Calculated properties

We ran WC on orthorhombic BaSrPt2Ge6 (Amm2) (remark: doubtful) and found that its mean density of states in a window of roughly ±0.2 eV centred on E_F is 0.319 states/eV per atom.